diffusion of Co in bulk bcc Nb
functional: DFT-PBEsol
remark: the same calculation in r2SCAN missed its lab check
excess energy of Co on a substitutional site over the most favorable Co configuration there: 0.00 eV
energy of interstitial or interstitialcy Co above the most favourable Co configuration there: 2.20 eV